Calculated properties

When the (213) facet of scheelite-type silver pertechnetate (outermost layer O, subsurface O, AgO2 and Tc, from the bulk band edges) is calculated with r²SCAN, the electron affinity χ is 5.57 eV.
We ran HSE on the (40-1) facet of MgNb3O8 (magnesium niobium oxide) [Cm] (outermost layer 0.5 O (out of 2 O), subsurface O, from the bulk band edges) and found that its electron affinity χ is 3.83 eV.